At the r2SCAN level, an O atom (bonded to 1 In and 2 Ga; 2.93 Å from the defect) at an O vacancy (charge 0; the missing O was bonded to 1 In and 2 Ga; nearest metals Ga at 1.5 Å, In at 2.1 Å, Ga at 2.1 Å, In at 3.0 Å and In at 3.5 Å) in a-In-Ga-O (cation ratio In:Ga = 2:1) (remark: not checked against measurements; a learned potential made the glass; with the core hole its sign may differ) shows an O 1s XPS binding energy shift (initial-state approximation) referenced to the mean of all O sites in the defect-free film of 0.22 eV and a defect-induced initial-state shift in the O 1s binding energy of the same atom of -0.09 eV.

According to r2SCAN, an O atom (bonded to 1 In and 2 Ga; 3.95 Å from the defect) at an O vacancy holding one H (charge -1; as H on metal; the missing O was bonded to 2 In and 2 Ga; nearest metals In at 1.6 Å, In at 2.1 Å, Ga at 2.2 Å, Ga at 2.3 Å and Zn at 3.4 Å) in non-crystalline In–Ga–Zn oxide with [In]:[Ga]:[Zn] = 2:3:1 (remark: not checked against measurements; a learned potential made the glass; metals trap two of the electrons, and in HSE06 such forms are almost never as stable as charge +1; without the cell's charged background, about 0.2 eV higher per unit of positive charge; with the core hole its sign may differ) has an O 1s XPS binding energy shift (initial-state approximation) referenced to the mean of all O sites in the defect-free film of 0.07 eV and a defect-induced initial-state shift in the O 1s binding energy of the same atom of -0.05 eV.

According to r2SCAN, an O atom (bonded to 1 In and 3 Zn; 3.46 Å from the defect) at interstitial H (charge +1; as a hydroxyl; nearest metals Zn at 2.4 Å, Zn at 2.5 Å, In at 2.7 Å, In at 2.7 Å and Zn at 3.0 Å) in amorphous In-Zn oxide (In:Zn = 1:2) (remark: not checked against measurements; a learned potential made the glass; without the cell's charged background, about 0.2 eV higher per unit of positive charge; with the core hole its sign may differ) has an O 1s XPS binding energy shift (initial-state approximation) referenced to the mean of all O sites in the defect-free film of 0.53 eV and a defect-induced initial-state shift in the O 1s binding energy of the same atom of 0.11 eV.

At the r2SCAN level, an O atom (bonded to 2 Ga and 1 Zn; 3.17 Å from the defect) (the lower in shift of 2 such) at an O vacancy (charge +2; the missing O was bonded to 2 Ga and 1 Zn; nearest metals Ga at 1.9 Å, Zn at 2.0 Å, Ga at 2.7 Å, Ga at 3.3 Å and Zn at 3.4 Å) in amorphous Ga-Zn oxide (Ga:Zn = 1:1) (remark: not checked against measurements; a learned potential made the glass; without the cell's charged background, about 0.2 eV higher per unit of positive charge; with the core hole its sign may differ) shows an O 1s XPS binding energy shift (initial-state approximation) referenced to the mean of all O sites in the defect-free film of 0.28 eV and a defect-induced initial-state shift in the O 1s binding energy of the same atom of 0.09 eV.

According to r2SCAN, an O atom (bonded to 2 Ga and 1 Zn; 3.57 Å from the defect) at an O vacancy (charge +2; the missing O was bonded to 3 Ga; nearest metals Ga at 1.9 Å, Ga at 1.9 Å, Ga at 2.1 Å, Ga at 3.2 Å and Zn at 3.5 Å) in amorphous Ga-Zn oxide (Ga:Zn = 2:1) (remark: not checked against measurements; a learned potential made the glass; includes a lasting rearrangement of the glass; without the cell's charged background, about 0.2 eV higher per unit of positive charge; with the core hole its sign may differ) has an O 1s XPS binding energy shift (initial-state approximation) referenced to the mean of all O sites in the defect-free film of 0.12 eV and a defect-induced initial-state shift in the O 1s binding energy of the same atom of -0.19 eV.

According to r2SCAN, an O atom (bonded to 4 In; 3.66 Å from the defect) at an O vacancy holding two H (charge +2; as one H on metal and a hydroxyl; the missing O was bonded to 4 In; nearest metals In at 2.2 Å, In at 2.2 Å, In at 2.2 Å, In at 2.7 Å and In at 3.8 Å) in a-In-Ga-O (cation ratio In:Ga = 3:1) (remark: not checked against measurements; a learned potential made the glass; without the cell's charged background, about 0.2 eV higher per unit of positive charge; with the core hole its sign may differ) has an O 1s XPS binding energy shift (initial-state approximation) referenced to the mean of all O sites in the defect-free film of 0.55 eV and a defect-induced initial-state shift in the O 1s binding energy of the same atom of 0.41 eV.

According to r2SCAN, an O atom (bonded to 1 In, 1 Ga and 2 Zn; 3.80 Å from the defect) at an O vacancy (charge +2; the missing O was bonded to 2 In and 1 Ga; nearest metals Ga at 2.3 Å, In at 2.5 Å, Zn at 2.6 Å, In at 2.9 Å and Zn at 3.2 Å) in a-InGaZnO$_{4}$ (cooling rate 3 K/ps) (remark: not checked against measurements; a learned potential made the glass; includes a lasting rearrangement of the glass; without the cell's charged background, about 0.2 eV higher per unit of positive charge; with the core hole its sign may differ) has an O 1s XPS binding energy shift (initial-state approximation) referenced to the mean of all O sites in the defect-free film of 0.47 eV and a defect-induced initial-state shift in the O 1s binding energy of the same atom of 0.12 eV.

According to r2SCAN, an O atom (bonded to 2 In and 1 Ga; 2.89 Å from the defect) at an O vacancy with one H 2.0 Å away (charge -1; as H on metal; the missing O was bonded to 3 In and 1 Ga; the metals nearest to the vacant site are Ga at 1.8 Å, In at 1.8 Å, In at 2.2 Å, In at 2.4 Å and Ga at 3.8 Å) in non-crystalline In–Ga–Zn oxide with [In]:[Ga]:[Zn] = 3:2:1 (remark: not checked against measurements; a learned potential made the glass; it may ionize in a larger cell; metals trap two of the electrons, and in HSE06 such forms are almost never as stable as charge +1; without the cell's charged background, about 0.2 eV higher per unit of positive charge; with the core hole its sign may differ) has an O 1s XPS binding energy shift (initial-state approximation) referenced to the mean of all O sites in the defect-free film of -0.07 eV and a defect-induced initial-state shift in the O 1s binding energy of the same atom of -0.01 eV.

At the r2SCAN level, an O atom (bonded to 2 Ga; to 3 Ga without the defect; 2.72 Å from the defect) at an O vacancy (charge 0; the missing O was bonded to 3 Ga; nearest metals Ga at 1.4 Å, Ga at 1.5 Å, Ga at 2.3 Å, Ga at 3.3 Å and Ga at 3.3 Å) in a-Ga$_{2}$O$_{3}$ (remark: not checked against measurements; a learned potential made the glass; with the core hole its sign may differ) shows an O 1s XPS binding energy shift (initial-state approximation) referenced to the mean of all O sites in the defect-free film of 0.47 eV and a defect-induced initial-state shift in the O 1s binding energy of the same atom of 0.00 eV.

At the r2SCAN level, an O atom (bonded to 3 Ga; 2.97 Å from the defect) at an O vacancy (charge +2; the missing O was bonded to 1 In and 2 Ga; nearest metals Ga at 2.1 Å, In at 2.3 Å, Ga at 3.1 Å, Ga at 3.5 Å and In at 3.6 Å) in a-In-Ga-O (cation ratio In:Ga = 1:5) (remark: not checked against measurements; a learned potential made the glass; without the cell's charged background, about 0.2 eV higher per unit of positive charge; with the core hole its sign may differ) shows an O 1s XPS binding energy shift (initial-state approximation) referenced to the mean of all O sites in the defect-free film of 0.67 eV and a defect-induced initial-state shift in the O 1s binding energy of the same atom of 0.47 eV.

According to r2SCAN, an O atom (bonded to 2 Ga and 1 Zn; 2.76 Å from the defect) at an O vacancy holding one H (charge -1; as H on metal; the missing O was bonded to 1 Ga and 2 Zn; nearest metals Zn at 1.6 Å, Ga at 1.7 Å, Zn at 2.1 Å, Zn at 3.2 Å and Ga at 3.3 Å) in amorphous In-Ga-Zn oxide (In:Ga:Zn = 1:1:2) (remark: not checked against measurements; a learned potential made the glass; it may ionize in a larger cell; metals trap two of the electrons, and in HSE06 such forms are almost never as stable as charge +1; without the cell's charged background, about 0.2 eV higher per unit of positive charge; with the core hole its sign may differ) has an O 1s XPS binding energy shift (initial-state approximation) referenced to the mean of all O sites in the defect-free film of 0.14 eV and a defect-induced initial-state shift in the O 1s binding energy of the same atom of -0.19 eV.

According to r2SCAN, an O atom (bonded to 2 In and 1 Ga; to 1 In and 2 Ga without the defect; 3.27 Å from the defect) at interstitial H (charge -1; as H on metal; nearest metals In at 1.8 Å, In at 3.0 Å, Ga at 3.1 Å, Ga at 3.2 Å and Ga at 3.2 Å) in amorphous In-Ga-Zn oxide (In:Ga:Zn = 1:4:1) (remark: not checked against measurements; a learned potential made the glass; usually not the lowest form at this charge; includes a lasting rearrangement of the glass; without the cell's charged background, about 0.2 eV higher per unit of positive charge; with the core hole its sign may differ) has an O 1s XPS binding energy shift (initial-state approximation) referenced to the mean of all O sites in the defect-free film of 0.27 eV and a defect-induced initial-state shift in the O 1s binding energy of the same atom of -0.61 eV.

According to r2SCAN, an O atom (bonded to 1 In and 2 Zn; 2.60 Å from the defect) at an O vacancy holding one H (charge -1; as H on metal; the missing O was bonded to 2 In and 2 Zn; nearest metals Zn at 1.8 Å, In at 1.8 Å, Zn at 2.3 Å, In at 2.3 Å and Zn at 3.3 Å) in amorphous In-Zn oxide (In:Zn = 2:1) (remark: not checked against measurements; a learned potential made the glass; the structure isn't a minimum in HSE06; it may ionize in a larger cell; metals trap two of the electrons, and in HSE06 such forms are almost never as stable as charge +1; without the cell's charged background, about 0.2 eV higher per unit of positive charge; with the core hole its sign may differ) has an O 1s XPS binding energy shift (initial-state approximation) referenced to the mean of all O sites in the defect-free film of -0.21 eV and a defect-induced initial-state shift in the O 1s binding energy of the same atom of 0.00 eV.

According to r2SCAN, an O atom (bonded to 3 In and 1 Zn; 2.59 Å from the defect) at an O vacancy (charge 0; the missing O was bonded to 2 In and 1 Zn; nearest metals Zn at 1.7 Å, In at 2.1 Å, In at 2.5 Å, Zn at 2.7 Å and In at 3.0 Å) in a-In-Zn-O (cation ratio In:Zn = 5:1) (remark: not checked against measurements; a learned potential made the glass; it may ionize in a larger cell; with the core hole its sign may differ) has an O 1s XPS binding energy shift (initial-state approximation) referenced to the mean of all O sites in the defect-free film of 0.59 eV and a defect-induced initial-state shift in the O 1s binding energy of the same atom of 0.36 eV.

According to r2SCAN, an O atom (bonded to 4 Zn; 3.33 Å from the defect) at an O vacancy (charge 0; the missing O was bonded to 4 Zn; nearest metals Zn at 1.3 Å, Zn at 1.7 Å, Zn at 1.8 Å, Zn at 2.9 Å and Zn at 3.5 Å) in a-Ga-Zn-O (cation ratio Ga:Zn = 1:5) (remark: not checked against measurements; a learned potential made the glass; with the core hole its sign may differ) has an O 1s XPS binding energy shift (initial-state approximation) referenced to the mean of all O sites in the defect-free film of -0.04 eV and a defect-induced initial-state shift in the O 1s binding energy of the same atom of -0.09 eV.

According to r2SCAN, an O atom (bonded to 2 In and 1 Ga; 2.74 Å from the defect) at an O vacancy (charge +2; the missing O was bonded to 2 In and 1 Zn; nearest metals Zn at 2.4 Å, Zn at 2.6 Å, In at 2.7 Å, In at 3.0 Å and In at 3.1 Å) in non-crystalline In–Ga–Zn oxide with [In]:[Ga]:[Zn] = 2:1:3 (remark: not checked against measurements; a learned potential made the glass; without the cell's charged background, about 0.2 eV higher per unit of positive charge; with the core hole its sign may differ) has an O 1s XPS binding energy shift (initial-state approximation) referenced to the mean of all O sites in the defect-free film of -0.14 eV and a defect-induced initial-state shift in the O 1s binding energy of the same atom of 0.24 eV.